Computed values

Task: estimate the rev-vdW-DF2 result for Ge₄OS₃ (space group Pm, #6) (uniaxially strained by -0.8% along [010]).
Answer: strain energy per atom 0.269 meV per atom and stress along the uniaxial loading direction (positive for tension) -0.575 GPa